1. solid Cr(C5H4Me)2, crystalline molecular solid, P21/c symmetry, primitive-cell Z = 4: rev-vdW-DF2 lowest optical phonon wavenumber at Γ 26 cm-1